First-principles data

r2SCAN+SOC predicts that FeCo7 [R-3m] has a magnetic anisotropy constant of -0.036 MJ/m³ and a magnetic anisotropy energy of -0.0025 meV per magnetic atom. r2SCAN+SOC predicts that Al2EuS4 [Cccm, no. 66] has a magnetic anisotropy constant of 0.39 MJ/m³ and a magnetic anisotropy energy of 0.40 meV per magnetic atom. r2SCAN+SOC gives Mn5Ge [Cmmm] a magnetic anisotropy constant of 0.077 MJ/m³ and a magnetic anisotropy energy of 0.0081 meV per magnetic atom. r2SCAN+SOC gives TiCr2Te4 [C2/m, no. 12] a magnetic anisotropy constant of 0.64 MJ/m³, a magnetic anisotropy energy of 0.23 meV per magnetic atom, a magnetic anisotropy field of 3.0 T, a magnetic hardness parameter of 1.67 and a bound on the energy product of 57 kJ/m³. r2SCAN+SOC gives VSb(PO4)2 [P21/m] a magnetic anisotropy constant of 0.032 MJ/m³ and a magnetic anisotropy energy of 0.031 meV per magnetic atom. r2SCAN+SOC predicts that FeBaLiF6 [P312, no. 149] has a magnetic anisotropy constant of 0.0099 MJ/m³ and a magnetic anisotropy energy of 0.0082 meV per magnetic atom. r2SCAN+SOC predicts that IrYLaO6 [P-31c, no. 163] has a magnetic anisotropy constant of 3.23 MJ/m³ and a magnetic anisotropy energy of 2.7 meV per magnetic atom. r2SCAN+SOC gives LaYCo2Ga2 [P-3m1] a magnetic anisotropy constant of 0.18 MJ/m³ and a magnetic anisotropy energy of 0.068 meV per magnetic atom. r2SCAN+SOC predicts that VTi3S4 [P2/m, no. 10] has a magnetic anisotropy constant of 0.037 MJ/m³ and a magnetic anisotropy energy of 0.0070 meV per magnetic atom. r2SCAN+SOC gives GaNi8 [I4/mmm, no. 139] a magnetic anisotropy constant of -0.49 MJ/m³ and a magnetic anisotropy energy of -0.037 meV per magnetic atom. r2SCAN+SOC gives IrFe6Si [P4/mmm, no. 123] a magnetic anisotropy constant of 0.50 MJ/m³, a magnetic anisotropy energy of 0.050 meV per magnetic atom, a magnetic anisotropy field of 0.62 T, a magnetic hardness parameter of 0.39 and a bound on the energy product of 683 kJ/m³. r2SCAN+SOC gives Sn4RhFe [I422, no. 97] a magnetic anisotropy constant of 0.18 MJ/m³ and a magnetic anisotropy energy of 0.13 meV per magnetic atom. r2SCAN+SOC predicts that MnNiAu [Cmcm] has a magnetic anisotropy constant of 0.063 MJ/m³ and a magnetic anisotropy energy of 0.0084 meV per magnetic atom. r2SCAN+SOC gives NiCo2Y3 [P4/mmm, no. 123] a magnetic anisotropy constant of -0.11 MJ/m³ and a magnetic anisotropy energy of -0.041 meV per magnetic atom. r2SCAN+SOC predicts that MnCu4Au5 [P4/mmm] has a magnetic anisotropy constant of -0.76 MJ/m³ and a magnetic anisotropy energy of -0.71 meV per magnetic atom. r2SCAN+SOC predicts that Ir2FeGe4 [C2/m, no. 12] has a magnetic anisotropy constant of 0.20 MJ/m³ and a magnetic anisotropy energy of 0.15 meV per magnetic atom.